Calculated properties

An indium dopant on a cobalt site in rhombohedral FeCoC<sub>2</sub>O<sub>6</sub> (space group R-3, rhombohedral) (1 of 4 replaced) was studied in LDA (remark: doubtful), where its near-Fermi-level density of states (DOS, window half-width ≈ 0.4 eV) equals 0.629 states/eV per atom and its spin polarisation near the Fermi level equals -95.66 %.
A neutral zinc-on-magnesium antisite in rhombohedral MgZnO<sub>2</sub> (space group R-3m, rhombohedral) (28-atom supercell) was studied in HSE06@PBE, where its calculated largest energy gap near the Fermi level equals 4.155 eV and its calculated highest occupied to lowest unoccupied eigenvalue gap equals 4.155 eV. As measured, Mg0.5Zn0.5O (alloy) has a band gap of 4.5 eV (film, metastable solid solution).